First-principles data

Q: What does transition-state theory on rev-vdW-DF2//r2SCAN+rVV10 (no better than guessing on published processes) give for the initial uptake of (ethylcyclopentadienyl)(pyrrolyl)ruthenium with no inhibitor on clean Ru(0001) compared with amorphous Ta₂O₅ with an OH density of 4.7 nm⁻² (precursor at 10 Pa) (remark: this method missed its lab check on sticking probabilities; first steps on ideal surfaces, not a film's selectivity; one patch of a glass that a learned potential made; the slab has a lower form; this approach missed its lab check on selectivity; uptake on Ru(0001) may be too high; uptake on Ta2O5 may be too high)?
A: The base-10 logarithm of the uptake rate on Ru(0001) relative to Ta₂O₅ at 150 °C is 0.0.